Computed values

Calculations on monoclinic V6Sc4C9 [Cm] (no spin) with r²SCAN yield an atomic volume of 10.6 Å³/atom.
With r²SCAN, we obtain for rhombohedral SnGa3ZnNi3 [R-3m] a formation energy per atom of -0.29 eV/atom.
Calculations on cubic MoNaCsO4 [F-43m] with DD-r²SCANH with spin-orbit coupling yield a difference between the lowest direct and fundamental band gaps (E_dir − Eg) in DD-r2SCANH of 0.00 eV.
Calculations on SrAl2Te4 [I422] with r²SCAN yield a magnetic moment of 0.00 μB per atom.
Calculations on orthorhombic Nb4Sr3O12 [Pmma] with r²SCAN yield a formation energy per atom of -3.13 eV/atom.
Calculations on rhombohedral InLi3O3 [R-3c] with HSE06 yield a calculated minimum direct band gap of 3.25 eV and a calculated E_gap with SO coupling of 3.25 eV.
Calculations on trigonal Ru3Sr6O14 [P3] with r²SCAN+rVV10 yield a formation energy per atom of -2.21 eV/atom.
Calculations on hexagonal Li2B6C15N3 [P-62m] with r²SCAN yield a formation energy per atom of -0.35 eV/atom.
Calculations on triclinic Zr15Hf5O37S [P1] with r²SCANh yield a calculated VBM–CBM gap of 1.75 eV.
Calculations on the orthorhombic TiYO2N(0 1 0) surface [P2_12_12_1] (slab: large) with the study of adsorption in HSE06 (starting from r²SCAN's structures) yield a HSE06-calculated hydrogen adsorption energy ΔE_H of -0.49 eV.
Calculations on orthorhombic SbO5As [P2_12_12_1] with r²SCAN yield a G of 46 GPa and a Young's modulus of 112 GPa.
Calculations on a neutral Al vacancy in MoAlB MAB phase [Cmcm] with r²SCAN yield a change in total cell magnetization due to one vacancy of 0.00 Bohr magnetons.
Calculations on trigonal Ag2BaSiSe4 [P3_121] with r²SCAN+rVV10 yield a G of 16 GPa and a Young's modulus of 43 GPa.
Calculations on beta-GaSe [P6_3/mmc] with r²SCAN+rVV10 yield an energy barrier for interlayer sliding of 1.26 meV/Å².
Calculations on rhombohedral ordered Mg0.25Cd0.25Zn0.5Se [R3m] with r²SCAN+rVV10 yield a bulk modulus of 59 GPa.
With r²SCAN, we obtain for cubic PdSr [Fm-3m] (no spin) a formation energy per atom of -0.42 eV/atom.